r2SCAN run on near-interfacial V_O defect with one S atom added, a-Al2O3 on a-InGaZnO4, 0.7 Å into the amorphous InGaZnO4 from interface 2 (remark: one site in one model; a lower structure may be missing; a nearby site is lower; a lower state of another sort isn't counted; includes a wider rearrangement of the stack; not checked against measurements) finished: binding energy with respect to atomic S (positive = exothermic binding), q = +2 → +2 = 2.04 eV
r2SCAN run on an O vacancy with added S near the interface of amorphous SiO2 on amorphous InGaZnO4 (model 2), 0.5 Å into the amorphous InGaZnO4 from interface 2 (remark: one site in one model; the defect moves or rebonds away from this site; a lower structure may be missing; not checked against measurements) finished: Eb(S) at EF = EV of a-InGaZnO4 (vs. free S atom, Eb > 0 means bound) = 0.08 eV, binding energy of S relative to a free S atom (positive if bound), Fermi level at midgap of amorphous InGaZnO4 = 1.59 eV, S binding energy with EF at the conduction band edge of a-InGaZnO4 (free-atom reference, positive = bound) = 3.10 eV
r2SCAN run on near-interfacial V_O defect with one S atom added, a-Al2O3 on a-InGa3Zn2O8, 0.7 Å into the amorphous Al2O3 from interface 1 (remark: one site in one model; not checked against measurements) finished: binding energy with respect to atomic S (positive = exothermic binding), q = 0 → 0 = 5.54 eV
r2SCAN run on Si dangling bond (backed by three O) with added S near the interface of SiO2 on Si(001), 3.1 Å into the amorphous SiO2 from interface 1 (remark: one site in one model; the site was built around H, so may be tight; a lower structure may be missing; not checked against measurements) finished: binding energy with respect to atomic S (positive = exothermic binding), q = -1 → -1 = 5.55 eV, Eb vs. free S atom (EF = EV of Si, positive if bound) = 4.25 eV, binding energy relative to an isolated S atom with the Fermi level at Si midgap (positive = bound) = 4.63 eV, binding energy referenced to a single S atom in vacuum (n-type limit with EF at the Si CBM, positive for exothermic binding) = 5.01 eV
HSE06 run on near-interfacial V_O defect with one S atom added, a-HfO2 on a-InGa3Zn2O8, 0.7 Å into the amorphous InGa3Zn2O8 from interface 1 (remark: one site in one model; a nearby site is lower; a lower state of another sort isn't counted; a lower structure may be missing; includes a wider rearrangement of the stack; not checked against measurements) finished: binding energy with respect to atomic S (positive = exothermic binding), q = +2 → +2 = 2.73 eV, Eb(S) at EF = EV of a-InGa3Zn2O8 (vs. free S atom, Eb > 0 means bound) = 7.56 eV, binding energy of S relative to a free S atom (positive if bound), Fermi level at midgap of amorphous InGa3Zn2O8 = 4.70 eV, S binding energy with EF at the conduction band edge of a-InGa3Zn2O8 (free-atom reference, positive = bound) = 3.78 eV
HISS run on an O vacancy with added S near the interface of amorphous Al2O3 on amorphous InGaZn4O7, 0.2 Å into the amorphous Al2O3 from interface 1 (remark: one site in one model; a nearby site is lower; a lower state of another sort isn't counted; not checked against measurements) finished: binding energy with respect to atomic S (positive = exothermic binding), q = +1 → +1 = 3.09 eV
HSE06 run on a Si dangling bond (backed by three N) with added S near the interface of SiO2 on Si3N4, 2.0 Å into the amorphous Si3N4 from interface 1 (remark: one site in one model; the site was built around H, so may be tight; a lower structure may be missing; not checked against measurements) finished: binding energy with respect to atomic S (positive = exothermic binding), q = 0 → 0 = 3.71 eV, binding energy with respect to atomic S (positive = exothermic binding), q = -1 → -1 = 4.99 eV, binding energy of S relative to a free S atom (positive if bound), Fermi level at midgap of amorphous Si3N4 = 4.43 eV, S binding energy with EF at the conduction band edge of a-Si3N4 (free-atom reference, positive = bound) = 4.99 eV
r2SCAN run on near-interfacial V_O defect with one S atom added, a-HfO2 on a-In2O3, 1.0 Å into the amorphous HfO2 from interface 1 (remark: one site in one model; a lower structure may be missing; not checked against measurements) finished: binding energy with respect to atomic S (positive = exothermic binding), q = +2 → +2 = 3.05 eV, Eb(S) at EF = EV of a-In2O3 (vs. free S atom, Eb > 0 means bound) = 3.05 eV, binding energy of S relative to a free S atom (positive if bound), Fermi level at midgap of amorphous In2O3 = 3.05 eV, S binding energy with EF at the conduction band edge of a-In2O3 (free-atom reference, positive = bound) = 3.05 eV